Simulation summary

Within r2SCAN, NiNb4Si (space group I422) is found to have an energy of formation of -0.44 eV/atom.

Within r2SCAN+rVV10, Pt3Sn2Te2 (space group P-3m1) is found to have a width of the hyperbolic range of photon energy of 0.00 eV, a chroma C* of 3, a lightness L* of 77, a redness a* of 3, a yellowness b* of 1 and a least plasma energy over polarisations of 3.46 eV.

NiLi2N (space group P-3m1) was studied in r2SCAN, where its volume equals 10.7 Å³/atom.

Within r2SCAN, tin triphosphide (space group R-3m) is found to have a spin polarisation of the current, negative for the minority spin of 0.0 %, a lowest plasma frequency of any direction of 3.19 eV, a highest plasma frequency of any direction of 4.50 eV, a resistivity times mean free path of 27.3 10⁻¹⁶ Ω m², a resistivity times mean free path, along the best axis of 19.6 10⁻¹⁶ Ω m² and a resistivity times mean free path, along the worst axis of 34.0 10⁻¹⁶ Ω m².